According to r²SCAN, KBiSSe [No. 8] has an energy measured from that of the R3m ordering with an unlike-pair fraction of 33% of 4.036 meV atom⁻¹.